{"formula": "(010) cubic palladium diselenide surface", "case": "9.4 Å film", "xc": "PET-OMat-S (machine-learned potential)", "surface energy [J/m²]": 0.20}
{"formula": "Re3Ni", "sg": "P63/mmc", "case": "(0001) surface, 8.7 Å film", "xc": "PET-OMat-S (machine-learned potential)", "surface energy [J/m²]": 2.77}